Q: What does r2SCAN meta-GGA give for a Zn atom (bonded to 4 O; 3.66 Å from the defect) at interstitial H (charge -1; as H on metal; nearest metals In at 1.7 Å, Ga at 2.9 Å, In at 2.9 Å, Ga at 3.4 Å and Ga at 3.5 Å) in low-density a-InGaZnO₄ model with ρ = 5.53 g·cm⁻³ (remark: such values missed their lab check; a learned potential made the glass; usually not the lowest form at this charge; includes a lasting rearrangement of the glass)?
A: The quadrupole coupling C_Q of ⁶⁷Zn is 17.0 MHz and the field-gradient asymmetry η is 0.62.

Q: What does B3LYP-D4/C-PCM with 12 explicit outer waters give for the aqueous [Fe(C₃H₃NS)(H₂O)₅]³⁺ ion (octahedral, sextet, ligand bound by 1 ring N; ligand, in any protonation state: thiazole)?
A: The mean bond length from Fe to the ligand's ring N is 2.127 Å, the mean bond length from Fe to water is 2.044 Å, the number of hydrogen bonds donated to the outer waters is 10 and the number of hydrogen bonds accepted from the outer waters is 2.

Q: What does ωB97M-V//ωB97X-D3(BJ) give for the gas-phase dissociation ReOBr⁺ → ReO⁺ + Br (remark: not checked against measurements; a ground state's spin is unsure)?
A: The dissociation energy at 0 K is 3.69 eV.

Task: estimate the ωB97X-D3(BJ) result for the gas-phase insertion transition state [Zn(CH₃)₂···SiF₂]‡ leading to Zn(SiF₂CH₃)(CH₃) (singlet path).
Answer: magnitude of the imaginary frequency 174 cm-1 and total Hirshfeld charge on the first reactant's atoms 0.13 e